Calculations on the aqueous conversion of [Au(C2H8NO)(OH)(H2O)2]³⁺ (square planar, singlet, ligand bound by 1 amine N, protonated at alcohol O ×2) to [Au(C2H7NO)(H2O)3]³⁺ (square planar, singlet, ligand bound by 1 amine N, protonated at alcohol O) (balanced by liquid water; ligand, in any protonation state: ethanolamine) with r2SCAN-D4/SMD//B3LYP-D4 with no outer waters (remark: not checked against measurements; a structure keeps a stray imaginary mode) yield a Gibbs energy change under standard-state conditions at 25 °C of 5.6 kJ mol⁻¹. Calculations on the aqueous conversion of [Si(C2O4)2(OH)(H2O)]⁻ (octahedral, singlet, ligand bound by 4 carboxyl O) to [Si(C2O4)2(OH)]⁻ (trigonal bipyramidal, singlet, ligand bound by 4 carboxyl O) (balanced by liquid water; ligand, in any protonation state: oxalate) with LC-ωPBE-D3(BJ)/SMD//B3LYP-D4 with no outer waters (remark: not checked against measurements) yield a Gibbs energy change under standard-state conditions at 25 °C of -4.5 kJ mol⁻¹. With PBE0-D3(BJ)/SMD//B3LYP-D4 with no outer waters, we obtain for the aqueous conversion of [Cu(C3H3O4)(H2O)2] (distorted T-shaped, singlet, ligand bound by 1 carboxyl O, protonated at carboxyl O) to [Cu(C3H3O4)(H2O)3] (tetrahedral, singlet, ligand bound by 1 carboxyl O, protonated at carboxyl O) (balanced by liquid water; ligand, in any protonation state: malonate) (remark: not checked against measurements) a Gibbs energy change under standard-state conditions at 25 °C of 12.5 kJ mol⁻¹. With r2SCAN-D4/SMD//B3LYP-D4 with no outer waters, we obtain for the aqueous conversion of [Zn(CHO2)(H2O)5]⁺ (octahedral, singlet, ligand bound by 1 carboxyl O) to [Zn(CHO2)(H2O)3]⁺ (trigonal bipyramidal, singlet, ligand bound by 2 carboxyl O) (balanced by liquid water; ligand, in any protonation state: formate) (remark: not checked against measurements) a Gibbs energy change under standard-state conditions at 25 °C of 18.2 kJ mol⁻¹.